Simulation summary

When O2/Pd(111), clean surface (not dissociated, surface concentration 0.95E14 cm-2) is calculated with r2SCAN+rVV10 (remark: this method missed its lab check), the adsorption energy (negative if bound) is -1.03 eV.

When AlCl3/Ni(100), clean surface (not dissociated, surface concentration 1.04E14 cm-2) is calculated with vdW-DF2 (remark: the same calculation in r2SCAN+rVV10 missed its lab check; counts from the monomer, though the vapour can be largely dimers; at best metastable, as a reacted form is lower in r2SCAN+rVV10), the adsorption energy (negative if bound) is -1.37 eV.

We ran ωB97M-V//r2SCAN+rVV10 on trisilylamine adsorbed on hydroxylated monoclinic HfO2(-111), with 2.3 terminal OH and 2.3 bridging OH per nm² (not dissociated, surface concentration 0.76E14 cm-2) (remark: not checked against measurements) and found that its adsorption energy (negative if bound) is -1.48 eV.

We ran RPA@PBEsol//r2SCAN+rVV10 on SiCl4/Cu(100), clean surface (not dissociated, surface concentration 0.99E14 cm-2) (remark: not checked against measurements; at best metastable, as a reacted form is lower in r2SCAN+rVV10) and found that its adsorption energy (negative if bound) is -0.31 eV.

We ran HSE06-D3//r2SCAN+rVV10 on CoCp(CO)2 adsorbed on amorphous Al2O3 with 7.2 F per nm² (not dissociated, surface concentration 0.90E14 cm-2) (remark: not checked against measurements; one small patch, and a learned potential made the glass; the surface is metastable, as it has a lower form; a bond of the surface opens) and found that its adsorption energy (negative if bound) is -1.27 eV.

We ran rev-vdW-DF2//r2SCAN+rVV10 on pyridine adsorbed on 4H-SiC(0001), with one OH on each top Si atom (not dissociated, surface concentration 1.02E14 cm-2) (remark: not checked against measurements; an idealized termination) and found that its adsorption energy (negative if bound) is -0.47 eV.

We ran r2SCAN+rVV10 on Mo(NMe2)4 adsorbed on TiN(111), with a full layer of O in the places of the next N (not dissociated, surface concentration 1.08E14 cm-2) (remark: not checked against measurements; an idealized termination; a bond of the surface opens) and found that its adsorption energy (negative if bound) is -1.68 eV.

When SiH2(NEt2)2 adsorbed on Si0.5Ge0.5(100)-(2×1), with one Cl on each dimer atom (coverage 0.41 per nm², intact) is calculated with HSE06-D3//r2SCAN+rVV10 (remark: not checked against measurements; one random arrangement of the alloy), the adsorption energy (negative if bound) is -0.57 eV.

We ran RPA@PBEsol//r2SCAN+rVV10 on AlCl3 adsorbed on Ru(0001), with a quarter layer of O in hcp hollows (2×2) (coverage 0.99 per nm², intact) (remark: not checked against measurements; counts from the monomer, though the vapour can be largely dimers) and found that its adsorption energy (negative if bound) is -2.21 eV.

When CHF3 on H-terminated Si(111), all top-layer Si dangling bonds capped by H (not dissociated, surface concentration 0.87E14 cm-2) is calculated with rev-vdW-DF2//r2SCAN+rVV10 (remark: not checked against measurements), the adsorption energy (negative if bound) is -0.12 eV.

When (benzene)(1,3-cyclohexadiene)ruthenium adsorbed on hydroxylated anatase TiO2(001), with 4.7 terminal OH per nm² (coverage 0.78 per nm², intact) is calculated with rev-vdW-DF2//r2SCAN+rVV10 (remark: not checked against measurements; the real surface's reconstruction is left out), the adsorption energy (negative if bound) is -0.72 eV.

We ran r2SCAN+rVV10 on RuO4 adsorbed on dried amorphous SiO2, with strained, exposed Si and 1.4 free OH per nm² (coverage 0.69 per nm², intact) (remark: this method missed its lab check; one small patch, and a learned potential made the glass; the surface is metastable, as it has a lower form) and found that its adsorption energy (negative if bound) is -0.91 eV.

We ran r2SCAN+rVV10 on MoF6 adsorbate on a bare α-MoO3(010) slab (not dissociated, surface concentration 0.77E14 cm-2) (remark: not checked against measurements) and found that its adsorption energy (negative if bound) is -0.40 eV.

We ran r2SCAN+rVV10//rev-vdW-DF2 on AlH2F on Rh(111) (remark: the same calculation in rev-vdW-DF2 missed its lab check; a bond is so stretched that an adsorbate may be little more than its pieces; the slab's lower magnetic state isn't used) and found that its adsorption energy (negative if bound) is -4.12 eV and its formation energy (against Al(s), HF(g) and H2(g)) is -4.44 eV.

When Mo(NtBu)2(NMe2)2 adsorbed on β-Si3N4(0001) with 6.0 F and 6.0 NH per nm² (not dissociated, surface concentration 0.67E14 cm-2) is calculated with ωB97M-V//r2SCAN+rVV10 (remark: not checked against measurements), the adsorption energy (negative if bound) is -0.83 eV.

We ran RPBE//rev-vdW-DF2 on AlH2(CH2CHCH2) adsorbed on IrAl(110) exposing both Al and Ir atoms (remark: the same calculation in rev-vdW-DF2 missed its lab check; a bond is so stretched that an adsorbate may be little more than its pieces) and found that its adsorption energy (negative if bound) is -2.96 eV and its formation energy (against Al(s), CH4(g) and H2(g)) is 1.39 eV.